Computed values

According to r2SCAN ΔSCF on r2SCAN+rVV10 geometries, an O atom (bonded to C and Si, and to Hf of the surface) of intact adsorbed (3-aminopropyl)triethoxysilane on surface-hydroxylated m-HfO2(-111) (2.3 OH_t and 2.3 OH_br per nm²) (surface concentration Γ = 0.76 nm⁻²) (remark: not checked against measurements; partly dissociated, with a bond stretched by over 18%; a bond of the surface opens) has a core-level O 1s binding-energy shift (relative to O bonded to C and Si in gaseous APTES) of -0.97 eV, an initial-state part of the O 1s shift (relative to O bonded to C and Si in gaseous APTES) of 0.60 eV and a final-state (screening) part of the O 1s shift (relative to O bonded to C and Si in gaseous APTES) of -1.57 eV.

According to PBEsol ΔSCF on r2SCAN geometries, lead substituting for indium (PbIn) in cubic indium oxide (charge +1, on the In site with 6 O at 2.13 to 2.23 Å, atom: O with 1 Pb at 2.14 Å and 3 In at 2.21 to 2.26 Å, 2.1 Å from the defect) (remark: such values missed their lab check) has an O 1s binding energy shift with respect to the pristine bulk of 0.58 eV.